Calculated properties

HSE06 run on RhW (space group Pmma) (remark: doubtful: it includes the strain energy of another functional's geometry) finished: enthalpy of formation = -0.2 eV atom⁻¹
PBEsol run on AlMnTe (space group F4̄3m) (remark: not the ground state) finished: enthalpy of formation = 0.6 eV atom⁻¹
PET-OMat-S (machine-learned potential) run on ordered GaP₀.₂₅As₀.₇₅ (space group P3m1) finished: enthalpy of formation = -0.3 eV atom⁻¹
r2SCAN run on In₅Pd₂Sr (space group Immm) finished: enthalpy of formation = -0.6 eV atom⁻¹
PBEsol+SOC run on ZrCu2Zn (space group Fm-3m) finished: enthalpy of formation = -0.2 eV atom⁻¹
MS-B86bl run on NiPrC₂ (space group Amm2) finished: enthalpy of formation = -0.4 eV atom⁻¹
HSE06 run on Cu2Ge (space group Fm-3m) finished: enthalpy of formation = 0.2 eV atom⁻¹
PBEsol run on SnZnCs₂ (space group Cmcm) finished: enthalpy of formation = -0.2 eV atom⁻¹
PBEsol run on ordered Cs₀.₇₅Rb₀.₂₅I (space group Cmmm) finished: enthalpy of formation = -1.7 eV atom⁻¹
r2SCAN run on GaBa₂O₃Cl (space group P4/nmm) finished: enthalpy of formation = -2.7 eV atom⁻¹
AM05 run on Al₄Pt₂Co (space group R3̄m) finished: enthalpy of formation = -0.9 eV atom⁻¹
optPBE-vdW run on Ti₂Hf₂N₃ (space group I4/mmm) (remark: doubtful: it includes the strain energy of another functional's geometry) finished: enthalpy of formation = -1.6 eV atom⁻¹
PET-MAD-S 1.6+D3(BJ) (machine-learned potential) run on B₆AsP₃Sb₂ (space group P1) finished: enthalpy of formation = -0.1 eV atom⁻¹
PBEsol run on Pt₂TiGe₃ (space group Pm) finished: enthalpy of formation = -0.5 eV atom⁻¹
MACE-MPA-0 (machine-learned potential) run on CuNiRuTa (space group Pmmm) finished: enthalpy of formation = -0.2 eV atom⁻¹
HSE06 run on Ga4AsPSb2 (space group I-4) finished: enthalpy of formation = -0.3 eV atom⁻¹
PET-OMat-S (machine-learned potential) run on Zn₃LiBa₄Ge₄ (space group I4̄2m) finished: enthalpy of formation = -0.5 eV atom⁻¹
PBEsol+D3(BJ) run on In₅As₃S₃ (space group Pmm2) (remark: doubtful: it includes the strain energy of another functional's geometry) finished: enthalpy of formation = -0.3 eV atom⁻¹
r2SCAN run on W₅Ta₃ (space group Pmm2) finished: enthalpy of formation = 0.0 eV atom⁻¹
SCAN run on AuSH (space group P1̄) (remark: doubtful: it includes the strain energy of another functional's geometry) finished: enthalpy of formation = -0.1 eV atom⁻¹
PET-OMat-S (machine-learned potential) run on Fe₆TiTa₃Sc₂ (space group I4mm) finished: enthalpy of formation = -0.2 eV atom⁻¹
PBEsol+D3 run on barium thiosilicate (Ba₂SiS₄) (space group Ama2) (remark: doubtful: it includes the strain energy of another functional's geometry) finished: enthalpy of formation = -1.7 eV atom⁻¹
PET-OMAD-S+D3(BJ) (machine-learned potential) run on magnesium gallium selenide (MgGa₂Se₄) (space group P4̄2m) finished: enthalpy of formation = -0.7 eV atom⁻¹
HSE06 run on iron thiogallate (FeGa₂S₄) (space group C2/m) (remark: doubtful: it includes the strain energy of another functional's geometry) finished: enthalpy of formation = -0.7 eV atom⁻¹